{"formula": "cubic ordered LiMg0.75Zn0.25As", "sg": "P-43m, #215", "xc": "DFT (PBEsol)", "extraordinary minus ordinary refractive index": 0.000}
{"formula": "Ag5BrI4", "sg": "I4/mmm", "xc": "r2SCAN meta-GGA", "remark": "doubtful: two programs disagree under PBEsol", "extraordinary minus ordinary refractive index": 0.002}
{"formula": "Li3NbS3Te", "sg": "R3m", "case": "+2% biaxial strain in the (0001) plane", "xc": "DFT (PBEsol)", "remark": "doubtful: two programs disagree under PBEsol", "extraordinary minus ordinary refractive index": 0.095}
{"formula": "cubic ordered Mg0.25Cd0.75Se", "sg": "P-43m, #215", "xc": "DFT-LDA", "extraordinary minus ordinary refractive index": 0.000}
{"formula": "tetragonal Ba2MgS2I2", "sg": "I4/mmm, #139", "xc": "DFT (PBEsol)", "extraordinary minus ordinary refractive index": 0.028}
{"formula": "rhombohedral Ca4As2HBr", "sg": "R-3m, #166", "xc": "r2SCAN meta-GGA", "remark": "doubtful: two programs disagree under PBEsol", "extraordinary minus ordinary refractive index": -0.114}
{"formula": "hexagonal SrZnOTe", "sg": "P63mc, #186", "xc": "r2SCAN meta-GGA", "remark": "doubtful: two programs disagree under PBEsol", "extraordinary minus ordinary refractive index": -0.306}
{"formula": "cubic CoPSe", "sg": "P213, #198", "xc": "HLE16", "extraordinary minus ordinary refractive index": 0.000}
{"formula": "SrHgO2", "sg": "P63/mmc", "case": "on the lattice of CaHgO2", "xc": "DFT (PBEsol)", "remark": "doubtful: two programs disagree under PBEsol", "extraordinary minus ordinary refractive index": 0.254}
{"formula": "rhombohedral K2AuH", "sg": "R-3m, #166", "xc": "DFT (PBEsol)", "remark": "doubtful: two programs disagree under PBEsol", "extraordinary minus ordinary refractive index": -0.213}
{"formula": "LaGe2TaO8", "sg": "I-4", "xc": "DFT (PBEsol)", "extraordinary minus ordinary refractive index": -0.072}
{"formula": "cubic Sr2H3F", "sg": "Pn-3m, #224", "xc": "DFT (PBEsol)", "extraordinary minus ordinary refractive index": 0.000}
{"formula": "RbCd2BO3Br2", "sg": "R32", "xc": "DFT (PBEsol)", "remark": "doubtful: two programs disagree under PBEsol", "extraordinary minus ordinary refractive index": 0.037}
{"formula": "trigonal CsTlTiF6", "sg": "P312, #149", "xc": "DFT (PBEsol)", "remark": "doubtful: two programs disagree under PBEsol", "extraordinary minus ordinary refractive index": -0.123}
{"formula": "trigonal LaYCu2S4", "sg": "P-3m1, #164", "xc": "DFT (PBEsol)", "remark": "doubtful: two programs disagree under PBEsol", "extraordinary minus ordinary refractive index": 0.226}
{"formula": "cubic Hg3PbSe4", "sg": "P-43m, #215", "xc": "DFT (PBEsol)", "extraordinary minus ordinary refractive index": 0.000}